Calculated properties

According to LAK, LiPtIn2 (space group Fm-3m) (cell and coordinates from the r²SCAN meta-GGA) has a product ρλ of resistivity and mean free path (constant mean free path) of 12.0 ×10⁻¹⁶ Ω m².
According to LAK, alpha-tungsten monoboride (cell and coordinates from the r²SCAN meta-GGA) has a product ρλ of resistivity and mean free path (constant mean free path, along a) of 9.14 ×10⁻¹⁶ Ω m², a product ρλ of resistivity and mean free path (constant mean free path, along c) of 14.6 ×10⁻¹⁶ Ω m² and a product ρλ of resistivity and mean free path (constant mean free path, from the conductivity's mean over directions) of 10.4 ×10⁻¹⁶ Ω m².
At the r2SCAN meta-GGA level, SrZnSi (space group P63/mmc) (cell and coordinates from the r²SCAN meta-GGA) shows a product ρλ of resistivity and mean free path (constant mean free path, along a) of 55.9 ×10⁻¹⁶ Ω m², a product ρλ of resistivity and mean free path (constant mean free path, along c) of 174 ×10⁻¹⁶ Ω m² and a product ρλ of resistivity and mean free path (constant mean free path, from the conductivity's mean over directions) of 72.2 ×10⁻¹⁶ Ω m².
According to r2SCAN meta-GGA, WNiP2 (space group P63/mmc) (cell and coordinates from the r²SCAN meta-GGA) has a product ρλ of resistivity and mean free path (constant mean free path, along a) of 21.8 ×10⁻¹⁶ Ω m², a product ρλ of resistivity and mean free path (constant mean free path, along c) of 19.9 ×10⁻¹⁶ Ω m² and a product ρλ of resistivity and mean free path (constant mean free path, from the conductivity's mean over directions) of 21.1 ×10⁻¹⁶ Ω m².
At the HSE06 hybrid DFT level, LuAlB4 (space group Pbam) (structure optimized with r2SCAN, axes chosen so that b > a > c) shows a product ρλ of resistivity and mean free path (constant mean free path, along a) of 33.6 ×10⁻¹⁶ Ω m², a product ρλ of resistivity and mean free path (constant mean free path, along b) of 32.6 ×10⁻¹⁶ Ω m², a product ρλ of resistivity and mean free path (constant mean free path, along c) of 14.1 ×10⁻¹⁶ Ω m² and a product ρλ of resistivity and mean free path (constant mean free path, from the conductivity's mean over directions) of 22.8 ×10⁻¹⁶ Ω m².
According to r2SCAN meta-GGA, BaMg2Ge2 (space group I4/mmm) (cell and coordinates from the r²SCAN meta-GGA) has a product ρλ of resistivity and mean free path (constant mean free path, along a) of 63.9 ×10⁻¹⁶ Ω m², a product ρλ of resistivity and mean free path (constant mean free path, along c) of 60.3 ×10⁻¹⁶ Ω m² and a product ρλ of resistivity and mean free path (constant mean free path, from the conductivity's mean over directions) of 62.6 ×10⁻¹⁶ Ω m².
At the r2SCAN meta-GGA level, Pb (space group Fm-3m) (remark: not checked against measurements; the phonons aren't converged; the lattice has imaginary phonons at 295 K in one or more functionals) shows a product ρλ of resistivity and mean free path (constant mean free path) of 8.17 ×10⁻¹⁶ Ω m².
At the r2SCAN meta-GGA level, enargite-type Cu3SbS4 (r2SCAN-relaxed structure, c < b < a) (remark: its Fermi surface is small, so slight doping could change this greatly; it has a gap, or nearly one, in some functional, so may be no metal) shows a product ρλ of resistivity and mean free path (constant mean free path, along a) of 1080 ×10⁻¹⁶ Ω m², a product ρλ of resistivity and mean free path (constant mean free path, along b) of 1610 ×10⁻¹⁶ Ω m², a product ρλ of resistivity and mean free path (constant mean free path, along c) of 1990 ×10⁻¹⁶ Ω m² and a product ρλ of resistivity and mean free path (constant mean free path, from the conductivity's mean over directions) of 1470 ×10⁻¹⁶ Ω m².
According to HSE06 hybrid DFT, ScRuGe (space group P-62m) (cell and coordinates from the r²SCAN meta-GGA) has a product ρλ of resistivity and mean free path (constant mean free path, along a) of 594 ×10⁻¹⁶ Ω m², a product ρλ of resistivity and mean free path (constant mean free path, along c) of 12.2 ×10⁻¹⁶ Ω m² and a product ρλ of resistivity and mean free path (constant mean free path, from the conductivity's mean over directions) of 35.3 ×10⁻¹⁶ Ω m².
According to HSE06 hybrid DFT, SrMg2Pd (space group Cmcm) (r²SCAN geometry, a < c < b setting) has a product ρλ of resistivity and mean free path (constant mean free path, along a) of 15.0 ×10⁻¹⁶ Ω m², a product ρλ of resistivity and mean free path (constant mean free path, along b) of 25.6 ×10⁻¹⁶ Ω m², a product ρλ of resistivity and mean free path (constant mean free path, along c) of 11.6 ×10⁻¹⁶ Ω m² and a product ρλ of resistivity and mean free path (constant mean free path, from the conductivity's mean over directions) of 15.6 ×10⁻¹⁶ Ω m².
At the r2SCAN meta-GGA level, CsAuCl3 (space group Pm-3m) (cell and coordinates from the r²SCAN meta-GGA) (remark: without dispersion, so weakly bound layers or chains may lie too far apart) shows a product ρλ of resistivity and mean free path (constant mean free path) of 30.6 ×10⁻¹⁶ Ω m².
At the r²SCAN with spin–orbit coupling level, LaRh2Si2 (space group I4/mmm) (r2SCAN structure) shows a product ρλ of resistivity and mean free path (constant mean free path, along a) of 20.0 ×10⁻¹⁶ Ω m², a product ρλ of resistivity and mean free path (constant mean free path, along c) of 11.2 ×10⁻¹⁶ Ω m² and a product ρλ of resistivity and mean free path (constant mean free path, from the conductivity's mean over directions) of 15.8 ×10⁻¹⁶ Ω m².